First-principles data

Ti2SiGe (Pmma, No. 51), +1% biaxial strain in the (010) plane
functional: r²SCAN
V/N: 17.7 Å3/atom